First-principles data

Formula & Symmetry & Case & Functional & Remark & Result \\
\hline
MgFeAg2 & Cmcm & - & r2SCAN & the magnetic order is undecided & net moment 0.69 μB per atom \\
Ca$_{3}$Co$_{3}$Fe$_{2}$O$_{12}$(100) surface & No. 230 & - & r2SCAN+U & - & surface energy 1.02 J/m² \\
HfNbMn3Ga & P63mc & (11-20) surface & r2SCAN & - & work function 4.01 eV \\
BaCuGaP$_{2}$ & No. 14 & - & r2SCAN & - & volume 20.5 Å³ per atom \\
Cu$_{2}$NiO$_{3}$ & No. 65 & - & r2SCAN+U & - & volume 12.6 Å³ per atom \\
CoPd$_{7}$S$_{2}$ & No. 1 & - & r2SCAN & - & energy of formation -0.17 eV per atom \\
BRu$_{2}$V & No. 11 & - & r2SCAN & - & volume 11.3 Å³ per atom \\
Ba$_{2}$Ge$_{17}$ & No. 227 & - & r2SCAN & - & volume 26.4 Å³ per atom \\
AgHg$_{2}$Pu$_{5}$ & No. 224 & - & r2SCAN & - & volume 24.9 Å³ per atom \\
AlN$_{3}$Ti$_{2}$ & No. 139 & - & r2SCAN & - & energy of formation -1.70 eV per atom \\
dichromium nitride (Cr$_{2}$N) & No. 162 & (11-21) surface plane & r2SCAN & - & surface energy 1.73 J/m² \\
Nb2V4O9 & P1 & - & r2SCAN & - & volume 10.7 Å³ per atom \\